Calculated properties

| Formula | Theory | Remark | Minimum thermal conductivity at 300 K (Cahill-Pohl model) [W/m-K] | Glass-limit thermal conductivity from Cahill's formula for T ≫ ΘD [W/m-K] | Speed of sound (longitudinal) [km s⁻¹] | vT [km s⁻¹] |
|---|---|---|---|---|---|---|
| non-crystalline (ZnO)0.74(GeO2)0.26 | r2SCAN+rVV10 | a learned potential made the glass | 0.92 | 1.0 | 4.96 | 2.48 |
| non-crystalline (La2O3)0.351(HfO2)0.649 | r2SCAN+rVV10 | a learned potential made the glass | 0.74 | 0.80 | 4.32 | 2.20 |
| non-crystalline (HfO2)0.469(ZrO2)0.296(Ta2O5)0.13(Nb2O5)0.105 | r2SCAN+rVV10 | a learned potential made the glass | 0.90 | 0.99 | 4.76 | 2.47 |
| amorphous Ge27Se50S23 | r2SCAN+rVV10 | a learned potential made the glass; its conductivities tend to be high | 0.25 | 0.26 | 2.15 | 1.16 |
| amorphous Si75Al25 oxynitride with 47% N | r2SCAN+rVV10 | a learned potential made the glass | 1.4 | 2.0 | 8.57 | 4.87 |
| non-crystalline Si47C53 (at.%, 2.746 g/cc) | r2SCAN+rVV10 | a learned potential made the glass | 1.6 | 2.5 | 10.3 | 6.62 |
| non-crystalline (La2O3)0.361(TiO2)0.449(SiO2)0.19 | r2SCAN+rVV10 | a learned potential made the glass | 0.84 | 0.93 | 4.92 | 2.45 |
| non-crystalline Al0.9Si0.1O0.997N0.369 | r2SCAN+rVV10 | a learned potential made the glass | 1.5 | 2.0 | 8.43 | 4.76 |
| non-crystalline Al0.86La0.08Y0.06O0.913N0.391 | r2SCAN+rVV10 | a learned potential made the glass | 1.3 | 1.7 | 7.43 | 4.08 |
| non-crystalline (Ta2O5)0.401(HfO2)0.394(ZrO2)0.146(Nb2O5)0.058 | r2SCAN+rVV10 | a learned potential made the glass | 0.79 | 0.86 | 4.18 | 2.29 |
| non-crystalline Ge23Te66Se11 | r2SCAN+rVV10 | a learned potential made the glass; its conductivities tend to be high | 0.24 | 0.24 | 2.18 | 1.19 |
| non-crystalline Hf0.4La0.36Zr0.24O1.213N0.404 | r2SCAN+rVV10 | a learned potential made the glass | 0.81 | 0.88 | 4.70 | 2.39 |